DFT results

According to DFT (PBEsol), the monoclinic BiAgO2 (010) surface in C2/m, #12 (8.8 Å thin film) has a surface energy per unit area of 0.4 J/m^2.

At the AM05 level, indium incorporated on the zinc sublattice in rhombohedral SnZnMgGeO6 in R3, #146 (on 1 of 4 sublattice sites) (remark: doubtful: it includes the strain energy of another functional's geometry) shows a substitution energy of 1.2 eV.

At the DFT (PBEsol) level, a neutral missing carbon atom (next to 4 Ti) in trigonal TiSiC2 in P3m1, #156 (32-atom supercell, +2% in-plane biaxial strain, (0001)-oriented in the ordered crystal's frame) shows an avg. 1NN radial relaxation around the defect (+ outward, − inward) of -0.062 Å and a max. displacement of host atoms of 0.068 Å.

According to LAK, the neutral oxygen interstitial in AlN (36-atom host supercell) has a calculated maximum bandgap in the neighbourhood of the Fermi energy of 4.991 eV and a calculated HOMO-LUMO gap of 4.991 eV. Experimentally, undoped AlN (hexagonal, P63mc) has a band gap of 6.28 eV (0 K).

At the DFT (PBE) level, a neutral missing sulfur atom in a sheet of WS2 (36-atom host supercell) shows a calculated maximum bandgap in the neighbourhood of the Fermi energy of 1.371 eV and a calculated HOMO-LUMO gap of 1.371 eV.

According to revPBE, the (010) surface of In2GaP2As in Imm2 (8.2 Å film) has an E_vac − E_CBM of 3.8 eV.

According to DFT (PBE), the hexagonal close-packed Ni (0001) surface (16.3 Å thin film) has a surface energy per unit area of 1.8 J/m^2. When Ni (Fm-3m) is measured, the mean surface energy is 1.82 J/m².

According to DFT (PBEsol), trigonal BiBaNa in P31m, #157 has a cell length a of 8.566 Å and a unit-cell parameter c of 5.106 Å.

At the DFT (PBEsol) level, the Si (001) surface (9.5 Å slab, dangling bonds saturated with H) shows an E_vac − E_VBM of 5.1 eV.

According to r2SCAN meta-GGA, monoclinic Al5Cu4Au in Cm, #8 has a minimum interatomic distance of 2.387 Å.

At the HSE06@PBE level, the CaC2-type BaO2 (001) surface (10.4 Å thin film) shows a calculated smallest direct gap of 4.121 eV.

According to MACE-MPA-0+D3(BJ) (machine-learned potential), selenium incorporated on the iodine sublattice in tetragonal ordered RbBr0.5I0.5 in P4/mmm, #123 (on 1 of 8 sublattice sites) has a substitution energy of 2.0 eV.